DFT results

Formula  Symmetry  Theory  G [GPa]  Young's modulus [GPa]
Ni3Ti5Cl24  C2/m  r²SCAN+U+rVV10  9  23
Co₂O(AsO₄)  C2/c, No. 15  r²SCAN  62  160
K₅BaNb₆O₁₈  P3̄m1, No. 164  r²SCAN  115  286
Ag2CdSnTe4  I-42m  r²SCAN+rVV10  13  35
MnCoIrSi  P4/nmm  r²SCAN  120  310
YSn₂O₃F  Imm2, No. 44  r²SCAN+rVV10  40  99
MgIn₂Sb₂  R3̄m, No. 166  r²SCAN+rVV10  19  50
KTl3Co8S8  P4/mmm  r²SCAN  27  69